| formula | system | method | remark | shortest bond length I-Ni (to the surface) [Å] | longest bond length I-Ni (to the surface) [Å] | height above the adsorbate-free surface's top heavy atom [Å] |
|---|---|---|---|---|---|---|
| clean NiAl(110) | I atom (bonded to 2 Ni of the surface; one of 2 alike) of intact adsorbed SiH2I2, adsorbate coverage of 1.08 per nm² | r2SCAN+rVV10 | partly dissociated, with a bond stretched by over 18% | 2.64 | 2.73 | 2.2 |